Computed values

PBEsol on HSE06 geometries predicts that the Sb–Zn complex (Sb_Si–Zn_Si) in elemental silicon-I (spin-1/2 center with charge 0, near-Cs symmetry) (remark: probably depends on the cell's size) has a net spin magnetization summed over all Sb sites of 0.01 electrons, a net spin magnetization summed over all Si sites of 0.91 electrons and a net spin magnetization summed over all Zn sites of 0.08 electrons.